DFT results

compound, symmetry, case, theory, remark, result
AuBiSbF12, "P1, no. 1", -, SCAN+rVV10, -, DOS near EF (about ±0.4 eV) 0.169 states/eV per atom
Ti3Ga, "Pm-3n, no. 223", "Ge_Ga defect, 1 in 8", DFT-LDA, -, DOS near EF (about ±0.4 eV) 1.342 states/eV per atom
Sr2Zn4AlSn3, P-4m2, "Y substituting for Sr, 1 in 8", HSE06 hybrid DFT, -, DOS near EF (about ±0.4 eV) 0.188 states/eV per atom
ZrV2B2, "I4/mmm, no. 139", "Ta_V defect, 1 in 10", HSE06 hybrid DFT, -, DOS near EF (about ±0.4 eV) 0.368 states/eV per atom
Ti2BiSb, "P2_1, no. 4", -, MS2, -, DOS near EF (about ±0.4 eV) 0.628 states/eV per atom
Rh5Pt, "P-62m, no. 189", -, HSE06 hybrid DFT, -, DOS near EF (about ±0.4 eV) 1.383 states/eV per atom
TiVW4N6, Pm, "neutral N vacancy (site 1 of 6), 24-atom cell", r2SCAN meta-GGA, -, DOS near EF (about ±0.4 eV) 0.313 states/eV per atom
W2AgCuAl8, "P312, no. 149", "Nb_W defect (next to 9 Al and 3 Cu), 1 in 6", DFT (PBEsol), -, DOS near EF (about ±0.4 eV) 0.519 states/eV per atom
Mn4Fe2GeSi, "P-4m2, no. 115", "neutral Fe_Si defect, 32-atom cell", DFT (PBEsol), doubtful, DOS near EF (about ±0.4 eV) 0.779 states/eV per atom; spin polarisation near the Fermi level 58.32 %; total magnetization of the cell 20.08 μB; largest local spin magnetic moment μ_spin 2.494 μB
Ca2La3Sn3, P63/mcm, "neutral H interstitial, 32-atom cell", DFT (PBEsol), -, DOS near EF (about ±0.4 eV) 0.552 states/eV per atom
TiMo4, "R-3m, no. 166", -, DFT-LDA, -, DOS near EF (about ±0.4 eV) 0.601 states/eV per atom
BaPt4In6, "P-6m2, no. 187", "neutral V_In defect (12-fold site), 33-atom cell", HSE03, -, DOS near EF (about ±0.4 eV) 0.353 states/eV per atom
MnFe3Pt4Ni8, "Pmm2, no. 25", "Au_Pt defect (site 2 of 4), 25% Au", r2SCAN meta-GGA, -, DOS near EF (about ±0.4 eV) 0.602 states/eV per atom; spin polarisation near the Fermi level -51.05 %; total magnetization of the cell 20.87 μB; largest local spin magnetic moment μ_spin 3.807 μB
WB2, R-3m, "neutral B vacancy, 36-atom cell", DFT (PBEsol), -, DOS near EF (about ±0.4 eV) 0.229 states/eV per atom
BaCu2Al3, P6/mmm, "neutral Cu vacancy, 36-atom cell", r2SCAN meta-GGA, -, DOS near EF (about ±0.4 eV) 0.372 states/eV per atom
C54 titanium disilicide, "Fddd, no. 70", -, r2SCAN+SOC, -, DOS near EF (about ±0.4 eV) 0.345 states/eV per atom
Ca6Ag16N, "Im-3m, no. 229", -, DFT (PBEsol), -, DOS near EF (about ±0.4 eV) 0.370 states/eV per atom
Zr2Pd2Cu2GaAl, P-4m2, "neutral Al-on-Ga antisite, 32-atom cell", HSE06 hybrid DFT, -, DOS near EF (about ±0.4 eV) 0.307 states/eV per atom
Sc8C3Se3O, "R-3m, no. 166", "B_C defect, 1 in 6", r2SCAN meta-GGA, -, DOS near EF (about ±0.4 eV) 0.349 states/eV per atom
Sc3AsS2, "Immm, no. 71", "neutral S_i defect, 30-atom cell", DFT-LDA, -, DOS near EF (about ±0.4 eV) 0.440 states/eV per atom
L12 TaRh3, -, "Al_Rh defect, 8.33% Al", r2SCAN meta-GGA, -, DOS near EF (about ±0.4 eV) 0.484 states/eV per atom
CaNiCu4, "P-6m2, no. 187", "neutral Ca_i defect, 36-atom cell", HSE06 hybrid DFT, -, DOS near EF (about ±0.4 eV) 0.284 states/eV per atom
BaCaZnIn, F-43m, "Hf substituting for Ca, 1 in 8", DFT-LDA, doubtful, DOS near EF (about ±0.4 eV) 0.738 states/eV per atom
CoPtSn8, "C222, no. 21", -, LAK, -, DOS near EF (about ±0.4 eV) 0.362 states/eV per atom
Sc4Pt2AgZn, "R-3m, no. 166", -, MS-PBEl, -, DOS near EF (about ±0.4 eV) 0.590 states/eV per atom
Co3NiSi8, "C2/m, no. 12", "neutral V_Si defect (site 4 of 4), 36-atom cell", DFT-LDA, -, DOS near EF (about ±0.4 eV) 0.305 states/eV per atom
MgCu9Sn2, R-3m, -, optB88-vdW, -, DOS near EF (about ±0.4 eV) 0.335 states/eV per atom
Pd2AuSi4, "R-3m, no. 166", -, WC, -, DOS near EF (about ±0.4 eV) 0.317 states/eV per atom
RuCo, "P3m1, no. 156", -, r2SCAN meta-GGA, -, DOS near EF (about ±0.4 eV) 0.986 states/eV per atom; spin polarisation near the Fermi level -18.73 %; largest local spin magnetic moment μ_spin 1.920 μB
Sc3Pd2Zn3, "P-62m, no. 189", "neutral Pd_i defect, 24-atom cell", DFT (PBEsol), -, DOS near EF (about ±0.4 eV) 0.678 states/eV per atom
Y3PtIn5, "P31m, no. 157", "Zn_In defect (9-fold site), 1 in 15", r2SCAN meta-GGA, -, DOS near EF (about ±0.4 eV) 0.301 states/eV per atom
Ba2Au4Ga3Sn, "P-4m2, no. 115", "neutral V_Au defect (site 3 of 3), 30-atom cell", DFT-LDA, -, DOS near EF (about ±0.4 eV) 0.513 states/eV per atom